PBEsol on HSE06 geometries predicts that a substitutional Al impurity at the In site in cubic In₂O₃ (charge +1, spin 1/2, on the In site with 6 O at a mean 2.19 Å, about C2 symmetry, nucleus: In with 6 O at 2.13 to 2.25 Å, 4.21 Å from the atom with the most spin, mean of 2 alike) has a C_Q(¹¹⁵In) of -99.8 MHz and a Voronoi spin population of the atom of 0.000 electrons.